According to CCSD(T)//ωB97X-D3(BJ), the gas-phase dissociative electron attachment e⁻ + InH(OtBu) → InH⁻ + OtBu (remark: not checked against measurements) has a thermochemical onset at 0 K of 1.68 eV. According to CCSD(T)//ωB97X-D3(BJ), the dissociative attachment of a free electron to SOBr (gas phase, products SBr⁻ and O) (remark: not checked against measurements) has a thermochemical onset at 0 K of 2.04 eV. At the CCSD(T)//ωB97X-D3(BJ) level, the gas-phase ion-pair formation e⁻ + MgCl(NHMe) → Mg(NHMe)⁺ + Cl⁻ + e⁻ (remark: not checked against measurements) shows a thermochemical onset at 0 K of 8.32 eV. According to B2GP-PLYP-D3(BJ)//ωB97X-D3(BJ), the gas-phase ion-pair formation e⁻ + HfCl3(NHtBu) → HfCl3⁻ + NHtBu⁺ (rearranged) + e⁻ (remark: not checked against measurements) has a thermochemical onset at 0 K of 8.25 eV. At the CCSD(T)//ωB97X-D3(BJ) level, the gas-phase ion-pair formation e⁻ + GeH3(iBu) → GeH3⁻ + iBu⁺ (rearranged) + e⁻ (remark: not checked against measurements) shows a thermochemical onset at 0 K of 8.22 eV. According to ωB97M-V//ωB97X-D3(BJ), the formation of the CO⁺/MnBr(CO)⁻ ion pair in electron collisions with free MnBr(CO)2 molecules (remark: not checked against measurements; spin-contaminated) has a thermochemical onset at 0 K of 13.69 eV. At the B2GP-PLYP-D3(BJ)//ωB97X-D3(BJ) level, the FeO⁻ + OH channel of dissociative attachment to FeO(OH) in the gas phase (remark: not checked against measurements; a ground state's spin is unsure) shows a thermochemical onset at 0 K of 2.53 eV. At the CCSD(T)//ωB97X-D3(BJ) level, dissociative electron capture by Pd(OAc) in the gas phase to form Pd⁻ and OAc (remark: not checked against measurements) shows a thermochemical onset at 0 K of 2.47 eV. At the B2GP-PLYP-D3(BJ)//ωB97X-D3(BJ) level, the gas-phase ion-pair formation e⁻ + ReO2(NMe2) → ReO2⁻ + NMe2⁺ + e⁻ (remark: not checked against measurements; a ground state's spin is unsure; the ion is taken intact, though it has a lower isomer) shows a thermochemical onset at 0 K of 11.09 eV. According to PBE0-D3(BJ)//ωB97X-D3(BJ), the gas-phase ion-pair formation e⁻ + PH2(SMe) → PH(SMe)⁺ + H⁻ + e⁻ (remark: not checked against measurements) has a thermochemical onset at 0 K of 10.13 eV. At the B2GP-PLYP-D3(BJ)//ωB97X-D3(BJ) level, the gas-phase dissociative electron attachment e⁻ + Sn(tBu)(NMe2) → Sn(NMe2) + tBu⁻ (remark: not checked against measurements) shows a thermochemical onset at 0 K of 2.08 eV. According to ωB97M-V//ωB97X-D3(BJ), the gas-phase dissociative ionization e⁻ + ZrO(OH) → Zr(OH)⁺ + O + 2 e⁻ (remark: not checked against measurements) has a thermochemical onset at 0 K of 13.73 eV. At the ωB97M-V//ωB97X-D3(BJ) level, the gas-phase dipolar dissociation e⁻ + As(NH2) → As⁺ + NH2⁻ + e⁻ (remark: not checked against measurements; a ground state's spin is unsure; an atom's spin-orbit lowering may be too small) shows a thermochemical onset at 0 K of 11.58 eV. According to B2GP-PLYP-D3(BJ)//ωB97X-D3(BJ), the gas-phase electron-impact dissociative ionization e + Si2H4 → SiH2⁺ + SiH2 + 2e (parent molecule: disilene) (remark: not checked against measurements) has a thermochemical onset at 0 K of 11.53 eV. At the r2SCAN-D4//ωB97X-D3(BJ) level, the gas-phase dissociative electron attachment e⁻ + InMe(Me-amd) → In(Me-amd) + CH3⁻ (Me-amd: N,N'-dimethylacetamidinato) (remark: not checked against measurements) shows a thermochemical onset at 0 K of 1.00 eV. At the ωB97M-V//ωB97X-D3(BJ) level, the gas-phase ion-pair formation e⁻ + Ru(allyl)Cl(CO)3 → Ru(allyl)(CO)3⁺ + Cl⁻ + e⁻ (remark: not checked against measurements) shows a thermochemical onset at 0 K of 6.59 eV. According to PBE0-D3(BJ)//ωB97X-D3(BJ), the gas-phase dissociative electron attachment e⁻ + FeO(OH)2 → FeO(OH) + OH⁻ (remark: not checked against measurements; the double hybrid and the other functionals disagree; a ground state's spin is unsure) has a thermochemical onset at 0 K of 1.24 eV. According to PBE0-D3(BJ)//ωB97X-D3(BJ), the gas-phase dissociative electron attachment e⁻ + Sn(tBu)(NMe2)3 → Sn(tBu)(NMe2)2⁻ + NMe2 (remark: not checked against measurements) has a thermochemical onset at 0 K of 0.40 eV. According to B2GP-PLYP-D3(BJ)//ωB97X-D3(BJ), the gas-phase dissociative electron attachment e⁻ + AlMeBr2 → AlBr2 + CH3⁻ (remark: not checked against measurements) has a thermochemical onset at 0 K of 3.46 eV. At the ωB97M-V//ωB97X-D3(BJ) level, gas-phase negative ion formation via e⁻ + TaOF2 → TaOF + F⁻ (remark: not checked against measurements; spin-contaminated) shows a thermochemical onset at 0 K of 3.32 eV. At the r2SCAN-D4//ωB97X-D3(BJ) level, the gas-phase ion-pair formation e⁻ + Ti(NHMe)(OMe)3 → Ti(OMe)3⁻ + NHMe⁺ (rearranged) + e⁻ (remark: not checked against measurements) shows a thermochemical onset at 0 K of 9.46 eV. According to CCSD(T)//ωB97X-D3(BJ), the gas-phase ion-pair formation e⁻ + SnCl2(OH2) → SnCl(OH2)⁺ + Cl⁻ + e⁻ (remark: not checked against measurements) has a thermochemical onset at 0 K of 6.91 eV. According to PBE0-D3(BJ)//ωB97X-D3(BJ), the gas-phase dissociative ionization e⁻ + ZnCp2 → ZnCp⁺ + Cp + 2 e⁻ (remark: not checked against measurements) has a thermochemical onset at 0 K of 9.99 eV. At the PBE0-D3(BJ)//ωB97X-D3(BJ) level, the gas-phase ion-pair formation e⁻ + MoOCl(OiPr) → MoCl(OiPr)⁺ + O⁻ + e⁻ (remark: not checked against measurements) shows a thermochemical onset at 0 K of 12.36 eV.